Simulation summary

SrMg5P4 (P-3m1) by TPSS (remark: doubtful: it includes the strain energy of another functional's geometry) → formation energy -0.89 eV/atom